Calculated properties

rhombohedral Sn4As3 (R-3m), (10-11) slab, film thickness 10.6 Å by r2SCAN meta-GGA -> electronic DOS in a window of about ±0.2 eV centered on the Fermi energy 0.369 states/eV per atom